Computed values

SevenNet-l3i5 (machine-learned potential) gives ZrTi6N7 [C2/m] (+1.5% biaxial strain in the (001) plane) an elastic strain energy of 6.872 meV/atom and an average in-plane normal stress (+ tensile, − compressive) of 7.266 GPa.
SevenNet-l3i5 (machine-learned potential) gives cubic Fe$_{5}$Co$_{3}$ [Im$\bar{3}$m, no. 229] (+1.6% (001) biaxial strain, out-of-plane dimension fixed) an elastic strain energy of 3.488 meV/atom and an average in-plane normal stress (+ tensile, − compressive) of 2.011 GPa.
GGA-PBEsol gives tetragonal Sr$_{3}$HfTiO$_{7}$ [I4mm, no. 107] (uniaxial strain ε = -1.5% along [001]) an elastic strain energy of 2.522 meV/atom and an axial stress under uniaxial loading (tensile positive) of -3.809 GPa.
GGA-PBE predicts that a sheet of CaH2O2 (-1.5% biaxial strain in its plane) has an elastic strain energy of 2.558 meV/atom and an average in-plane stress (tensile positive) of -0.968 N/m.
GGA-PBE gives orthorhombic Sc$_{3}$AlN$_{4}$ [Cmmm, no. 65] (uniaxial strain ε = +1% along [001]) an elastic strain energy of 1.306 meV/atom and an axial stress under uniaxial loading (tensile positive) of 3.671 GPa.
PET-MAD-S 1.6 (machine-learned potential) predicts that monoclinic YGaAl$_{2}$N$_{4}$ [C2/m, no. 12] (uniaxial strain ε = -1% along [100]) has an elastic strain energy of 1.281 meV/atom and an axial stress under uniaxial loading (tensile positive) of -4.024 GPa.
GGA-PBE gives cubic strontium titanate (uniaxial strain ε = +0.8% along [111]) an elastic strain energy of 0.613 meV/atom and an axial stress under uniaxial loading (tensile positive) of 2.158 GPa.
rev-vdW-DF2 predicts that rhombohedral GeSb$_{2}$S$_{2}$Te$_{2}$ [R3m, no. 160] (+3% (0001) biaxial strain, out-of-plane dimension fixed) (remark: doubtful) has an elastic strain energy of 15.38 meV/atom.
PBEsol+D3(BJ) gives β-silicon nitride (-1% isotropic strain within the (0001) plane) an elastic strain energy of 3.607 meV/atom and an average in-plane normal stress (+ tensile, − compressive) of -5.595 GPa.
PET-OMAD-S (machine-learned potential) predicts that RhSi [P21/c] (-1.2% uniaxial strain along [001]) has an elastic strain energy of 1.146 meV/atom and an axial stress under uniaxial loading (tensile positive) of -2.378 GPa.
SevenNet-l3i5 (machine-learned potential) predicts that tetragonal SrZn$_{2}$Ge$_{2}$ [I4/mmm, no. 139] (uniaxial strain ε = -1% along [100]) has an elastic strain energy of 0.317 meV/atom and an axial stress under uniaxial loading (tensile positive) of -0.484 GPa.
GGA-PBEsol predicts that GaP [R-3m] (+1.2% biaxial strain in the (0001) plane) has an elastic strain energy of 3.175 meV/atom and an average in-plane normal stress (+ tensile, − compressive) of 2.167 GPa.